Within harmonic transition-state theory on RPBE//rev-vdW-DF2, the reaction HfNCl2* → HfCl2* + N* on Hf/N-terminated HfN(100) (remark: the program warned about an electronic state) is found to have a log10 of the forward rate constant in s⁻¹ (200 °C) of -20.2, a log10 of the forward rate constant in s⁻¹ (300 °C) of -14.4, a log10 of the forward rate constant in s⁻¹ (400 °C) of -10.4 and a log10 of the backward rate constant in s⁻¹ (300 °C, per site at unit coverages) of 6.1. SiH₃Br* → SiH₃* + Br* on the Si-terminated TaSi₂(10-12) surface was studied in harmonic transition-state theory on rev-vdW-DF2 (remark: this method missed its lab check on barriers; it probably has a faster way to split), where its log10 of the forward rate constant in s⁻¹ (200 °C) equals 9.0, its log10 of the forward rate constant in s⁻¹ (300 °C) equals 9.5, its log10 of the forward rate constant in s⁻¹ (400 °C) equals 9.9, its log10 of the backward rate constant in s⁻¹ (300 °C, per site at unit coverages) equals -0.2 and its log10 of the reaction probability per collision from the gas (300 °C) equals -2.9. the surface reaction Al(CH₃CH(CH₂)CH₃)F(ads) → AlF(ads) + CH₃CH(CH₂)CH₃(ads) on aluminum-terminated RuAl(100) was studied in harmonic transition-state theory on RPBE//rev-vdW-DF2, where its log10 of the forward rate constant in s⁻¹ (200 °C) equals 3.6, its log10 of the forward rate constant in s⁻¹ (300 °C) equals 5.2, its log10 of the forward rate constant in s⁻¹ (400 °C) equals 6.3 and its log10 of the backward rate constant in s⁻¹ (300 °C, per site at unit coverages) equals 7.4. Within harmonic transition-state theory on r2SCAN+rVV10//rev-vdW-DF2, the reaction Rh(acac)(cod)* → Rh(CH3C(O)CHC(CH2)O)(cod)* + H* on Rh(111) precovered with 10.2 H per nm² (1.57 nm² cell, acac: acetylacetonate, cod: 1,5-cyclooctadiene) (remark: the same calculation in rev-vdW-DF2 missed its lab check on clean surfaces' barriers; the slab's lower magnetic state isn't used; may be too fast, as any rise to the separated fragments isn't counted) is found to have a log10 of the forward rate constant in s⁻¹ (200 °C) of 8.3, a log10 of the forward rate constant in s⁻¹ (300 °C) of 9.2 and a log10 of the forward rate constant in s⁻¹ (400 °C) of 9.8. Within harmonic transition-state theory on optB88-vdW//rev-vdW-DF2, the reaction Al(acac)* → Al* + acac* on Ni(111) (acac: acetylacetonate) (remark: the same calculation in rev-vdW-DF2 missed its lab check on barriers) is found to have a log10 of the forward rate constant in s⁻¹ (200 °C) of -7.4, a log10 of the forward rate constant in s⁻¹ (300 °C) of -4.1, a log10 of the forward rate constant in s⁻¹ (400 °C) of -1.8 and a log10 of the backward rate constant in s⁻¹ (300 °C, per site at unit coverages) of 11.2. conversion of the ring species cyclo[C(CH₂CH₃)(O)CCHCHCH]* to cyclo[C(CH₂CH₃)(O)CCCHCH]* with release of H* onto Ru(10-15) was studied in harmonic transition-state theory on r2SCAN+rVV10//rev-vdW-DF2 (remark: the same calculation in rev-vdW-DF2 missed its lab check on barriers), where its log10 of the forward rate constant in s⁻¹ (200 °C) equals 9.5, its log10 of the forward rate constant in s⁻¹ (300 °C) equals 10.2, its log10 of the forward rate constant in s⁻¹ (400 °C) equals 10.7 and its log10 of the backward rate constant in s⁻¹ (300 °C, per site at unit coverages) equals 6.5. Within harmonic transition-state theory on optB88-vdW//rev-vdW-DF2, the dissociation of adsorbed CH₃OH into adsorbed CH₃O and H on Co(0001) (remark: the same calculation in rev-vdW-DF2 missed its lab check on barriers) is found to have a log10 of the forward rate constant in s⁻¹ (200 °C) of 5.9, a log10 of the forward rate constant in s⁻¹ (300 °C) of 7.1, a log10 of the forward rate constant in s⁻¹ (400 °C) of 8.0, a log10 of the backward rate constant in s⁻¹ (300 °C, per site at unit coverages) of 0.5 and a log10 of the reaction probability per collision from the gas (300 °C) of -3.8. H₂O* dissociation to OH* + H* on Ni-terminated δ-Ni₂Si(100) (cell axes ordered b < a < c) was studied in harmonic transition-state theory on RPBE//rev-vdW-DF2, where its log10 of the forward rate constant in s⁻¹ (200 °C) equals 1.5, its log10 of the forward rate constant in s⁻¹ (300 °C) equals 3.3, its log10 of the forward rate constant in s⁻¹ (400 °C) equals 4.6, its log10 of the backward rate constant in s⁻¹ (300 °C, per site at unit coverages) equals 2.7 and its log10 of the reaction probability per collision from the gas (300 °C) equals -9.1. Within harmonic transition-state theory on rev-vdW-DF2, the reaction Co(acac)3* + H* → Co(acac)2* + Hacac* on Co/Si-terminated CoSi(100) (Hacac: acetylacetone (enol), acac: acetylacetonate) (remark: this method missed its lab check on barriers; the saddle is only one stage's, and another may be higher; DFT didn't follow the whole path) is found to have a log10 of the forward rate constant in s⁻¹ (200 °C, per site at unit coverages) of 3.6, a log10 of the forward rate constant in s⁻¹ (300 °C, per site at unit coverages) of 5.3, a log10 of the forward rate constant in s⁻¹ (400 °C, per site at unit coverages) of 6.5 and a log10 of the backward rate constant in s⁻¹ (300 °C, per site at unit coverages) of -6.6. Within harmonic transition-state theory on optB88-vdW//rev-vdW-DF2, the reaction Ir(acac)(CO)2* + O* → Ir(CH3C(O)CC(CH3)O)(CO)2* + OH* on Ir(111) (acac: acetylacetonate) (remark: the same calculation in rev-vdW-DF2 missed its lab check on barriers) is found to have a log10 of the forward rate constant in s⁻¹ (200 °C, per site at unit coverages) of -3.9, a log10 of the forward rate constant in s⁻¹ (300 °C, per site at unit coverages) of -1.1, a log10 of the forward rate constant in s⁻¹ (400 °C, per site at unit coverages) of 0.8 and a log10 of the backward rate constant in s⁻¹ (300 °C, per site at unit coverages) of 1.4. Within harmonic transition-state theory on rev-vdW-DF2, the reaction SiClCH2CHCH2* → CH2CHCH2* + SiCl* on Si-terminated PtSi(011) (axes b < a < c) (remark: this method missed its lab check on barriers; the barrier may be far too high, as the path may not begin at the reactant's lowest pose) is found to have a log10 of the forward rate constant in s⁻¹ (200 °C) of 7.3, a log10 of the forward rate constant in s⁻¹ (300 °C) of 8.5, a log10 of the forward rate constant in s⁻¹ (400 °C) of 9.4 and a log10 of the backward rate constant in s⁻¹ (300 °C, per site at unit coverages) of 10.1. the elementary step SiFI₂* → SiI₂* + F* on the Ru/Si-terminated (110) surface of RuSi in the CsCl structure type was studied in harmonic transition-state theory on r2SCAN+rVV10//rev-vdW-DF2 (remark: the same calculation in rev-vdW-DF2 missed its lab check on barriers), where its log10 of the forward rate constant in s⁻¹ (200 °C) equals -3.3, its log10 of the forward rate constant in s⁻¹ (300 °C) equals -0.5, its log10 of the forward rate constant in s⁻¹ (400 °C) equals 1.4 and its log10 of the backward rate constant in s⁻¹ (300 °C, per site at unit coverages) equals 10.8. the reaction Cu(P(CH3)3)(acac)* + H* → Cu(P(CH3)3)* + Hacac* on Al-terminated θ-CuAl2(001) (Hacac: acetylacetone (enol), acac: acetylacetonate) was studied in harmonic transition-state theory on rev-vdW-DF2 (remark: this method missed its lab check on barriers; a bond is so stretched that an adsorbate may be little more than its pieces; the barrier may be far too high, as the path may not begin at the reactant's lowest pose; probably too high; only an estimate, as no saddle converged), where its log10 of the forward rate constant in s⁻¹ (200 °C, per site at unit coverages) equals -3.0, its log10 of the forward rate constant in s⁻¹ (300 °C, per site at unit coverages) equals 0.2 and its log10 of the forward rate constant in s⁻¹ (400 °C, per site at unit coverages) equals 2.5. dissociation of adsorbed AlH₂(CH₃) into adsorbed AlH(CH₃) and an adsorbed H atom on Al-terminated γ-TiAl(110) was studied in harmonic transition-state theory on r2SCAN+rVV10//rev-vdW-DF2 (remark: the same calculation in rev-vdW-DF2 missed its lab check on barriers; the slab's lower magnetic state isn't used), where its log10 of the forward rate constant in s⁻¹ (200 °C) equals 12.4, its log10 of the forward rate constant in s⁻¹ (300 °C) equals 12.4, its log10 of the forward rate constant in s⁻¹ (400 °C) equals 12.4, its log10 of the backward rate constant in s⁻¹ (300 °C, per site at unit coverages) equals 8.5 and its log10 of the reaction probability per collision from the gas (300 °C) equals 0.0. Within harmonic transition-state theory on rev-vdW-DF2, the reaction TaBr5* + AlCl3* → AlBrCl3* + TaBr4* on Al-terminated Al3Ta(110) (remark: this method missed its lab check on barriers; close to its periodic image, so may depend on the cell's size; further bonds break past the saddle) is found to have a log10 of the forward rate constant in s⁻¹ (200 °C, per site at unit coverages) of 6.8, a log10 of the forward rate constant in s⁻¹ (300 °C, per site at unit coverages) of 7.7, a log10 of the forward rate constant in s⁻¹ (400 °C, per site at unit coverages) of 8.3 and a log10 of the backward rate constant in s⁻¹ (300 °C, per site at unit coverages) of -0.3. the reaction C2* → 2 C* on Si-terminated tetragonal WSi2(112) was studied in harmonic transition-state theory on rev-vdW-DF2 (remark: this method missed its lab check on barriers; the surface itself rearranges), where its log10 of the forward rate constant in s⁻¹ (200 °C) equals -5.3, its log10 of the forward rate constant in s⁻¹ (300 °C) equals -2.0, its log10 of the forward rate constant in s⁻¹ (400 °C) equals 0.2 and its log10 of the backward rate constant in s⁻¹ (300 °C, per site at unit coverages) equals 0.3.